{"compound": "orthorhombic Pt3Ta", "space_group": "Pmmn", "method": "r2SCAN", "vibrational free energy F_vib at T = 50 K [meV atom⁻¹]": 22, "vibrational free energy F_vib at T = 100 K [meV atom⁻¹]": 17, "vibrational free energy F_vib at T = 200 K [meV atom⁻¹]": -7, "vibrational free energy F_vib at T = 298 K [meV atom⁻¹]": -43, "vibrational free energy F_vib at T = 600 K [meV atom⁻¹]": -197, "vibrational free energy F_vib at T = 1000 K [meV atom⁻¹]": -461}